DFT results

TaMo₆ [R-3m], -1% biaxial strain parallel to (0001) / r²SCAN / strain normal to the (0001) plane 1.031 %
TiMoSi₃C₅ [P3m1], +1% biaxial strain parallel to (0001) / r²SCAN / strain normal to the (0001) plane -0.498 %
Fe₂Si (diiron silicide) [P-3m1], -0.5% biaxial strain parallel to (0001) / PBEsol / strain normal to the (0001) plane 0.320 %
ordered HfS₀.₆SeTe₀.₄ [P3m1], +3% biaxial strain parallel to (0001) / r²SCAN+D3(BJ) / strain normal to the (0001) plane -1.475 %
As₂SSe₂ [R-3m], -1.5% biaxial strain parallel to (0001) / rev-vdW-DF2 / strain normal to the (0001) plane 1.541 %
NbS₂ (niobium disulphide) [R-3m], -0.5% biaxial strain parallel to (0001) / r²SCAN+D3(BJ) / strain normal to the (0001) plane 0.187 %
SnSeTe [P-3m1], -3% biaxial strain parallel to (0001) / rVV10 / strain normal to the (0001) plane 7.293 %
ordered Mg₀.₅Cd₀.₅S₀.₅Se₀.₅ [R3m], -2.25% biaxial strain parallel to (0001) / r²SCAN / strain normal to the (0001) plane 1.851 %
ordered Cd₀.₅Hg₀.₅S [P3m1], +1.2% biaxial strain parallel to (0001) / PBEsol / strain normal to the (0001) plane -1.126 %
Ba₂SrMn₂O₈ [R-3m], -0.75% biaxial strain parallel to (0001) / HSE06 / strain normal to the (0001) plane 0.518 %
SnGe₂ [P-3m1], +1% biaxial strain parallel to (0001) / r²SCAN / strain normal to the (0001) plane -0.390 %
WTiSe₃Te [P3m1], -3% biaxial strain parallel to (0001) / rVV10 / strain normal to the (0001) plane 2.008 %
Ir₄NiSi₂ [R-3m], +3% biaxial strain parallel to (0001) / r²SCAN / strain normal to the (0001) plane -2.207 %
hexagonal Mn₃Ge, +2.4% biaxial strain parallel to (0001) / r²SCAN / strain normal to the (0001) plane -0.549 %
InGaAlP₃ [P3m1], +1.5% biaxial strain parallel to (0001) / r²SCAN / strain normal to the (0001) plane -0.726 %
ordered Ga₀.₅Al₀.₅N [R3m], +2% biaxial strain parallel to (0001) / r²SCAN / strain normal to the (0001) plane -0.758 %
MoRuIrO₆ [P3m1], +1% biaxial strain parallel to (0001) / r²SCAN / strain normal to the (0001) plane -0.757 %
ordered Hf₀.₅Ti₀.₅S₀.₂₅Se₁.₇₅ [P3m1], +2% biaxial strain parallel to (0001) / r²SCAN+D3(BJ) / strain normal to the (0001) plane -1.086 %
rhombohedral molybdenum disulphide, -1.6% biaxial strain parallel to (0001) / rev-vdW-DF2 / strain normal to the (0001) plane 1.012 %
cadmoselite (cadmium selenide), -1% biaxial strain parallel to (0001) / PBEsol / strain normal to the (0001) plane 0.909 %
Al₃As₂Sb [P3m1], +2% biaxial strain parallel to (0001) / r²SCAN / strain normal to the (0001) plane -0.943 %
BaTa₂O₆ (barium metatantalate) [P-31m], +0.8% biaxial strain parallel to (0001) / r²SCAN / strain normal to the (0001) plane -0.842 %
AcHgO₆I [P312], +1.5% biaxial strain parallel to (0001) / r²SCAN / strain normal to the (0001) plane -1.824 %
3R-molybdenum diselenide, +1.2% biaxial strain parallel to (0001) / r²SCAN+D3(BJ) / strain normal to the (0001) plane -0.730 %
Sn₆SiC [P3m1], +0.75% biaxial strain parallel to (0001) / r²SCAN / strain normal to the (0001) plane -0.357 %
HfSeH2 [R-3m], -1% biaxial strain in the (0001) plane / HSE06+D3 / strain normal to the (0001) plane 0.282 %
K₂HfH₆ [P-62m], +1.5% biaxial strain parallel to (0001) / r²SCAN / strain normal to the (0001) plane -0.257 %
Ba₂TiMnSe₆ [P-3m1], +2.25% biaxial strain parallel to (0001) / r²SCAN (remark: not the ground state) / strain normal to the (0001) plane -0.930 %
MoN₂ (molybdenum dinitride) [P-6m2], -3% biaxial strain parallel to (0001) / r²SCAN / strain normal to the (0001) plane 1.206 %
ScInS₂ [P6₃/mmc], -3% biaxial strain parallel to (0001) / HSE06 / strain normal to the (0001) plane 1.398 %
HfPt₄Se₉Te [P3m1], +1.6% biaxial strain parallel to (0001) / r²SCAN+D3(BJ) / strain normal to the (0001) plane -2.640 %
wurtzite boron phosphide [P6₃mc], -1% biaxial strain parallel to (0001) / r²SCAN / strain normal to the (0001) plane 0.088 %